Simulation summary

CrOI, ultrathin sheet
functional: r2SCAN meta-GGA
remark: not the ground state
electron affinity: 4.40 eV

BiSbSeTe2, sheet
functional: RPBE
remark: doubtful
electron affinity: 4.45 eV

PbSnO2, ultrathin sheet, uniaxially strained by +1.5% along a shortest lattice vector, transverse dimensions unchanged
functional: r2SCAN meta-GGA
remark: doubtful
electron affinity: 3.15 eV

ZnCl2, ultrathin sheet, biaxially strained in plane by +2%
functional: GGA-PBE
electron affinity: 3.64 eV

MoSSe, ultrathin sheet, biaxially strained in plane by -1%
functional: GGA-PBEsol
remark: doubtful
electron affinity: 3.71 eV

MoS2, ultrathin sheet, uniaxial strain εyy = -1.6%, y in-plane and ⊥ shortest lattice vector
functional: GGA-PBEsol
electron affinity: 4.02 eV

In4Se3S, ultrathin sheet, biaxially strained in plane by +0.8%
functional: r2SCAN meta-GGA
remark: doubtful
electron affinity: 4.37 eV

WSSe, ultrathin sheet
functional: PBEsol+SOC
remark: doubtful
electron affinity: 3.41 eV

BiTeI, sheet, +1% biaxial strain in its plane
functional: HSE03
remark: doubtful
electron affinity: 4.39 eV

Sn2Pb2P2IBr, ultrathin sheet
functional: GGA-PBEsol
remark: doubtful
electron affinity: 4.33 eV

SnSSe, ultrathin sheet
functional: r2SCAN meta-GGA
remark: doubtful
electron affinity: 5.36 eV

VTe2, ultrathin sheet, keeping the MoTe2 lattice
functional: RPBE
electron affinity: 4.67 eV